We ran LDA on a neutral O vacancy in Fe3H4O2F8 in C2/m (34-atom cell) (remark: not the ground state) and found that its density of electronic states g(E) within roughly 0.4 eV on either side of the Fermi level is 0.448 states/eV per atom, its spin polarization near the Fermi level is -92.60 %, its total magnetization of the cell is 27.88 Bohr magnetons and its largest local magnetic moment (spin contribution) is 4.053 Bohr magnetons.
When Sc2HfNiCu2Al3(010) in Amm2, No. 38 (12.0 Å film) is calculated with r2SCAN+rVV10, the surface energy γ is 2.07 J/m².
When Mn substituting for Pt (site 3 of 3) in Pt5Pd2Zn in Pbam (10% Mn) is calculated with r2SCAN, the lattice parameter a is 5.519 angstrom, the lattice parameter b is 11.07 angstrom, the c lattice constant is 3.898 angstrom, the mean distance between the dopant and its 12 nearest neighbours is 2.756 angstrom and the atomic volume change ΔΩ/Ω_0 is -0.336 %.
When V3WRu2 in Cmmm, No. 65 is calculated with PBEsol (remark: without LO-TO splitting), the highest-frequency Γ mode without LO–TO splitting is 307 cm^-1.